DFT results

HgZn4S2Se3 (R3m) / HSE06 / calculated band-gap energy 1.84 eV
PtN2O2 (R-3m), uniaxially strained by -1.2% along [1-100] / r2SCAN+D3(BJ) / calculated band-gap energy 1.92 eV